Simulation summary

According to r²SCAN ΔSCF on r²SCAN+rVV10 geometries, a Hf atom (bonded to 12 C) of intact adsorbed HfCp2Me2 on hydroxylated monoclinic HfO2(-111) surface (2.3 terminal OH/nm², 2.3 bridging OH/nm²) (coverage = 0.76/nm2) (remark: not checked against measurements; less sure for a transition metal in a compound) has a core-level Hf 4f7/2 binding-energy shift (relative to Hf bonded to 12 C in gaseous HfCp2Me2) of 0.05 eV, an initial-state part of the Hf 4f7/2 shift (relative to Hf bonded to 12 C in gaseous HfCp2Me2) of 1.00 eV and a final-state (screening) part of the Hf 4f7/2 shift (relative to Hf bonded to 12 C in gaseous HfCp2Me2) of -0.95 eV.
According to RPBE ΔSCF on r²SCAN+rVV10 geometries, a Hf atom (bonded to 10 C and 2 Cl, and to O of the surface) of intact adsorbed HfCp2Cl2 on Mo(110)-(2×1)-O (θ = 1/2, 3-fold hollow sites) (coverage = 0.89/nm2) (remark: not checked against measurements; less sure for a transition metal in a compound) has a core-level Hf 4f7/2 binding-energy shift (relative to Hf bonded to 2 Cl and 10 C in gaseous HfCp2Cl2, after adding the adsorbate-free surface's work function) of -0.38 eV.
According to r²SCAN ΔSCF on r²SCAN+rVV10 geometries, a Hf atom (bonded to 4 Cl, and to F of the surface) of intact adsorbed HfCl4 on fluorine-passivated anatase TiO2(101), 5.2 terminal + 5.2 bridging F per nm² (coverage = 0.86/nm2) (remark: not checked against measurements; less sure for a transition metal in a compound) has a Hf 4f7/2 binding energy shift relative to Hf bonded to 4 Cl in gas-phase HfCl4 of -1.37 eV, an initial-state Hf 4f7/2 chemical shift referenced to Hf bonded to 4 Cl atoms in the free HfCl4 molecule of -0.38 eV and a final-state effect on the Hf 4f7/2 core-electron binding energy shift from Hf bonded to 4 Cl in gaseous HfCl4 of -0.99 eV.
According to HSE06 ΔSCF on r²SCAN+rVV10 geometries, a Hf atom (bonded to 4 O, and to O of the surface) of intact adsorbed Hf(OEt)4 on OH-terminated amorphous SiO2 (4.1 OH nm⁻²) (coverage = 0.34/nm2) (remark: not checked against measurements; one small patch, and a learned potential made the glass; the surface is metastable, as it has a lower form; at best metastable, as a reacted form is lower; less sure for a transition metal in a compound) has a core-level Hf 4f7/2 binding-energy shift (relative to Hf bonded to 4 O in gaseous Hf(OEt)4) of 0.37 eV.
According to r²SCAN ΔSCF on r²SCAN+rVV10 geometries, a Hf atom (in C11H13Hf; bonded to 11 C, and to F of the surface) of reacted HfCp2Me2 (split into C11H13FHf (with F from the slab, with no bond to the surface) and CH3 (on Si)) on (0001) surface of β-Si3N4 with 6.0 F/nm² and 6.0 NH/nm² (coverage = 0.67/nm2) (remark: not checked against measurements; other products may be lower; less sure for a transition metal in a compound) has a core-level Hf 4f7/2 binding-energy shift (relative to Hf bonded to 12 C in gaseous HfCp2Me2) of 0.49 eV, an initial-state part of the Hf 4f7/2 shift (relative to Hf bonded to 12 C in gaseous HfCp2Me2) of 1.10 eV and a final-state (screening) part of the Hf 4f7/2 shift (relative to Hf bonded to 12 C in gaseous HfCp2Me2) of -0.61 eV.
At the HSE06 ΔSCF on r²SCAN+rVV10 geometries level, a Hf atom (bonded to 4 Cl, and to 2 O of the surface) of intact adsorbed HfCl4 on hydroxylated (0001) surface of hexagonal La2O3 with 10.0 OH groups per nm² (coverage = 0.83/nm2) (remark: not checked against measurements; one of several forms of this termination; the surface is metastable, as it has a lower form; a bond of the surface opens; a little less sure, as it converged slowly; less sure for a transition metal in a compound) shows a Hf 4f7/2 binding energy shift relative to Hf bonded to 4 Cl in gas-phase HfCl4 of -3.98 eV.